compound	space group	system	measured	method	remark	result
Fe	Fm3̄m, #225	uniaxial [111] strain of +1.5%, laterally clamped	unstrained Fe (bcc ferrite (α)): saturation moment per atom = 2.22 μB	DFT-r2SCAN	doubtful	magnetic moment 2.86 μB/atom
MgLaYO₄	Aem2, #39	-	-	MACE-MPA-0 (machine-learned potential)	-	lowest q = 0 optical phonon frequency ν_opt (minus sign if imaginary) -137.4 cm^-1
Ti₄CoAu₃	P4/mmm, #123	-	-	MACE-MPA-0 (machine-learned potential)	-	lowest q = 0 optical phonon frequency ν_opt (minus sign if imaginary) 39.70 cm^-1
Sn4Zn2S3Se3	C2/m	at 1.5 GPa	-	DFT-r2SCAN	-	cell volume per atom 22.8 Å³/atom
Mn₃Co₄Sn₂	P3̄m1, #164	-	-	PET-OMat-S (machine-learned potential)	-	cell volume per atom 13.5 Å³/atom
Au₇Al	I4/mmm, #139	-	-	revTPSS	-	density of states within about 0.2 eV of the Fermi energy 0.285 states/eV per atom
SrFeCr₂O₈	P3̄m1, #164	under uniaxial strain of -2% in the [112̄0] direction	-	PET-OMat-S (machine-learned potential)	-	cell volume per atom 15.1 Å³/atom
Sc2Rh4Au2B	I4/mmm	-	-	DFT (LDA)	-	density of states within about 0.2 eV of the Fermi energy 0.475 states/eV per atom
Ga4Si3GeO14	R-3m	-	-	MACE-MPA-0 (machine-learned potential)	-	cell volume per atom 9.3 Å³/atom
Sr₂RuFeO₆	C2/m, #12	under uniaxial strain of -0.5% in the [100] direction	-	DFT-HSE06	-	cell volume per atom 12.0 Å³/atom
SnCd3STe3	P3m1	+1.6% biaxial strain in the (11-20) plane	-	DFT-HSE06	-	strain perpendicular to the (112̄0) plane -1.552 %
SrCaMn₈As₄	P2/m, #10	-	-	r²SCAN+rVV10	doubtful: it includes the strain energy of another functional's geometry	ΔEf -0.42 eV/atom